Computed values

HSE06 run on Bi4MgTe7 (P-3m1) finished: computed VBM–CBM gap = 0.99 eV
r2SCAN run on Y2FeGe4 (Amm2) finished: crystal density = 6.32 g cm⁻³, formation energy with respect to competing phases = 29 meV atom⁻¹, crystal binding energy relative to isolated atoms = 4.64 eV atom⁻¹, DOS(EF) = 0.39 per eV per atom
r2SCAN run on TaNb2C3 (Immm) finished: average volume per atom = 11.2 Å^3/atom
r2SCAN run on Zr5Al3N (P63/mcm), (10-12) surface finished: surface energy γ = 1.86 J/m^2